First-principles data

According to ωB97M-V//ωB97X-D3(BJ), gaseous SeBr3 (name: selenium tribromide) has a Se 4p share of the extra electron's orbital in the relaxed anion of 61 %, a Br 4p share of the extra electron's orbital in the relaxed anion of 39 % and a root-mean-square radius of the extra electron's orbital in the relaxed anion of 2.1 Å.